First-principles data

We ran RPBE on rescaled PBEsol geometries on the C adatom on the (0001) surface of ruthenium metal (space group P6_3/mmc, #194) (unreconstructed, with the B step (close-packed, with a triangular microfacet), on the vicinal (01-19) surface with terraces 10.5 Å wide on average, between A and B steps in turn, one C per 8.1 Å of step, with C at the step, bonded to 1 Ru of the step's edge, 1 Ru of the terrace and 2 Ru of the step's foot) (remark: not checked against measurements) and found that its energy relative to the most stable terrace site is 0.27 eV.
When the Cl adatom on the (111) surface of elemental silver (space group Fm-3m, #225) (unreconstructed, with the A step (close-packed, with a square microfacet), on the vicinal (557) surface with terraces 14.1 Å wide, one Cl per 8.6 Å of step, with Cl in the terrace's middle, bonded to 2 Ag of the terrace) is calculated with RPBE on rescaled PBEsol geometries (remark: not checked against measurements), the energy relative to the most stable terrace site is 0.06 eV.
When the S adatom on the (111) surface of copper (space group Fm-3m, #225) (unreconstructed, with the A step (close-packed, with a square microfacet), on the vicinal (557) surface with terraces 12.4 Å wide, one S per 7.6 Å of step, with S in the terrace's middle, in an hcp hollow, bonded to 3 Cu of the terrace) is calculated with RPBE on rescaled PBEsol geometries (remark: not checked against measurements), the energy relative to the most stable terrace site is 0.10 eV.